Si<sub>2</sub>GeN<sub>4</sub> (space group P2<sub>1</sub>/m, no. 11) was studied in HSE06@PBE, where its calculated energy band gap equals 5.21 eV.
Within r²SCANh, TiZrHf<sub>2</sub>O<sub>8</sub> (space group Amm2, no. 38) is found to have a calculated energy band gap of 3.96 eV.